Computed values

| compound | symmetry | case | functional | result |
|---|---|---|---|---|
| CuGeSbSe | R3m | - | r2SCAN | bulk modulus 60 GPa |
| Zr$_2$InN(10$\bar{1}$0) surface | P6$_3$/mmc | - | the study of adsorption in HSE06 (starting from r²SCAN's structures) | adsorption energy of H by HSE06 -0.714 eV |
| La5Pb4 | Pnma | (101) surface | r²SCAN+rVV10 | work function 3.4 eV |
| K3InP2 | Ibam | (010) surface | the study of adsorption in HSE06 (starting from r²SCAN's structures) | adsorption energy of CO by HSE06 -0.19 eV |